Calculated properties

α-Al<sub>2</sub>O<sub>3</sub>, Ga atom occupying an Al lattice site, charge -1, spin 1/2, about C3 symmetry, nucleus: Al with 6 O at 1.81 to 1.99 Å, 3.67 Å from the atom with the most spin, mean of 3 alike; DD-PBE0 on HSE06 geometries (remark: this charge is never the stable one); ²⁷Al quadrupolar coupling constant -4.00 MHz; spin density integrated over the atom's Voronoi cell 0.002 electrons